Calculated properties

Calculations on SnZrBa2O6 in Fm-3m with rigid-ion Morse (force field) (remark: doubtful: the cell and its end members may not have kept one structure) yield an energy relative to the composition-weighted average of BaZrO3 and BaSnO3 in their I4/mcm forms of -0.746 meV/atom.